Within PET-MAD-S 1.6 (machine-learned potential), ZnSnAsSb (space group Cc) is found to have a formation energy of -0.17 eV/atom.
Within PET-OMat-S (machine-learned potential), PbSi₂CGe₂ (space group P3m1) (remark: without LO-TO splitting) is found to have a highest phonon wavenumber at q = 0 (without LO–TO splitting) of 708 cm^-1.
Within DFT (PBEsol), PtRhMo (space group I4mm) is found to have a formation energy of -0.28 eV/atom.
CdBeSe₂ (space group Pmc2₁) was studied in DFT (PBEsol), where its minimum optical phonon frequency ω_min at the Γ point (imaginary modes negative) equals 41.97 cm^-1, its mean electronic dielectric constant ε∞ equals 6.918, its average lattice thermal conductivity at room temperature equals 8.893 W/m-K, its average lattice thermal conductivity of the isotopically pure crystal at room temperature equals 9.227 W/m-K and its orientationally averaged refractive index in the long-wavelength limit equals 2.630.
Within HSE06+D3(BJ), In₄Se₃S (space group Pm) is found to have a harmonic average of the effective mass of holes over crystal directions of 0.264 m_0, an arithmetic mean of the Voigt and Reuss shear moduli of 17.59 GPa, a Hill Young's modulus EH of 44.87 GPa, a highest zone-center phonon frequency of the computed cell of 291.1 cm^-1, a ΔH_mix relative to InS (R3̄m) and InSe (R3̄m) of 3.193 meV atom⁻¹ and a polycrystalline Poisson's ratio ν (Hill average) of 0.275.
Within hybrid DFT (HSE06), Al₂GaBP₄ (space group Pm) is found to have an average bond length from Al to its 4 closest atoms of 2.353 Å.
GaIn₃As₃Sb (space group Pm) was studied in DFT (PBEsol), where its bulk modulus equals 53 GPa.
Within DFT (r2SCAN), InNaCs₂Br₂Cl₄ (space group I4/mmm) is found to have a calculated energy gap of 3.20 eV.
Within hybrid DFT (HSE06), LaCaAsS (space group R3m) is found to have a V/N of 26.8 Å³/atom.
BaLaKF₆ (space group P3) was studied in PBEsol+D3(BJ) (remark: doubtful), where its V/N equals 15.7 Å³/atom.
Within AFQMC, ZnNa₂KH₅ (space group Immm) is found to have a cohesive energy Ec of 1.968 eV/atom.
Within PET-OMat-S (machine-learned potential), Cu₄ScY (space group C2/m) is found to have a bulk modulus of 88 GPa.
Nb₇Ta₂ (space group C2/m) (+2% (100) biaxial strain, out-of-plane dimension fixed) was studied in hybrid DFT (HSE06), where its N(E) within ~0.2 eV of EF equals 1.200 states/eV per atom, its E_strained − E_unstrained equals 17.17 meV atom⁻¹ and its average of the two in-plane principal stresses (tension taken as positive) equals 7.260 GPa.
Within DFT (r2SCAN), BeCd4S2Se3 (space group Imm2) (remark: without LO-TO splitting) is found to have a highest phonon wavenumber at q = 0 (without LO–TO splitting) of 476 cm^-1.
Within PBEsol+DMFT, Al₂CoRh (space group Fm3̄m) is found to have a max. long-lived d moment (PM state) of 0.187 μ_B, a maximum instantaneous local moment of a d shell of 1.351 μ_B and a mass enhancement factor of 1.322.
AcCsTe₂ (space group P6₃/mmc) was studied in DFT (r2SCAN), where its harmonic average of the effective mass of holes over crystal directions equals 0.742 m_0.